Computed values

- amorphous-phase InGaZnO4, O atom (bonded to 1 In, 1 Ga and 1 Zn; 3.33 Å from the defect) at interstitial H (charge -1; as a hydroxyl; nearest metals Ga at 2.3 Å, Ga at 2.5 Å, Zn at 2.8 Å, In at 2.9 Å and In at 3.0 Å): r²SCAN (remark: such values missed their lab check; a learned potential made the glass; it may ionize in a larger cell; metals trap two of the electrons, and in HSE06 such forms are almost never as stable as charge +1; includes a lasting rearrangement of the glass) ¹⁷O quadrupolar coupling constant C_Q 5.47 MHz, quadrupole asymmetry parameter η 0.50